DFT results

PBEsol run on tetragonal C1 Si1 Ti1 [I-4m2, No. 119] finished: (ρλ)_c = 13.95 10⁻¹⁶ Ω m²
PBEsol run on tetragonal ordered Hf0.5Zr0.5C [P4/mmm, No. 123], with the lattice vectors of HfTaC2 finished: (ρλ)_c = 28.85 10⁻¹⁶ Ω m²
r2SCAN run on rock-salt TiC, biaxial ε∥ = +1.6%, (001) plane finished: (ρλ)_c = 23.26 10⁻¹⁶ Ω m², strain energy per atom = 9.026 meV atom⁻¹, mean in-plane stress σ∥ (positive = tensile) = 8.672 GPa
PBEsol run on LaAg3B2 [P6/mmm], on the lattice of LaRh3B2 finished: (ρλ)_c = 7.911 10⁻¹⁶ Ω m²
r2SCAN run on RuAl [P4/mmm], on the lattice of RuIr finished: (ρλ)_c = 5.773 10⁻¹⁶ Ω m²
r2SCAN run on TiGe [P63/mmc] finished: (ρλ)_c = 32.16 10⁻¹⁶ Ω m²
r2SCAN run on hcp Zn [P63/mmc, No. 194] finished: (ρλ)_c = 7.765 10⁻¹⁶ Ω m²
r2SCAN+D3(BJ)-ATM run on tetragonal Ge1 Hf2 [I4/mcm, No. 140], under 9 GPa pressure finished: (ρλ)_c = 11.09 10⁻¹⁶ Ω m²
r2SCAN run on hcp Re finished: (ρλ)_c = 4.577 10⁻¹⁶ Ω m²
PBEsol run on hexagonal N3 Ta2 W1 [P-6, No. 174], with the lattice vectors of Ta2NbN3 finished: (ρλ)_c = 16.30 10⁻¹⁶ Ω m²
r2SCAN run on L11 PtCu, biaxial ε∥ = +1%, (0001) plane finished: (ρλ)_c = 16.64 10⁻¹⁶ Ω m², strain energy per atom = 2.954 meV atom⁻¹, mean in-plane stress σ∥ (positive = tensile) = 3.634 GPa
PBEsol run on hexagonal Be [P63/mmc, No. 194], uniaxial strain ε = -1.2% along [0001] finished: (ρλ)_c = 23.65 10⁻¹⁶ Ω m², strain energy per atom = 1.482 meV atom⁻¹, uniaxial stress (tension positive) = -4.767 GPa